First-principles data

Task: estimate the ωB97M-V/SMD//B3LYP-D4 with no outer waters result for the aqueous [TeO(C2H3O2)(OH)4]⁻ ion (octahedral, singlet, ligand bound by 1 carboxyl O; ligand, in any protonation state: acetate).
Answer: ligand carboxyl O–Te Wiberg bond order 0.37, Te–oxo bond order (Wiberg) 0.93, WBI_min(Te–OH) 0.56 and largest Te–O(hydroxo) Wiberg bond index 0.63